Within r2SCAN meta-GGA, the Mg–Zr complex (MgHf–ZrHf) in monoclinic HfO<sub>2</sub> (P2<sub>1</sub>/c, No. 14) (charge state 0) is found to have a Bader charge on a single Hf atom at 4.3 Å from the defect centre of 2.65 e and a Bader charge on a single O atom at 4.8 Å from the defect centre of -1.31 e.